crystal; system; functional; remark; Al-Cl distance at the transition state (a bond that the reaction forms) [Å]; Cl-H distance at the transition state (a bond that the reaction breaks) [Å]
bare a-Al2O3; "etch step *AlCl + HCl(g) → *AlCl-Cl + H (on 1 Cl) (HCl splitting its H-Cl bond; once the site has reacted with 1 HCl), site Al initially bonded to O (1.71 Å), O (1.79 Å), O (1.82 Å) and Cl (2.11 Å), 1.11 nm² cell"; r2SCAN+rVV10; one patch of a glass that a learned potential made; 2.58; 1.39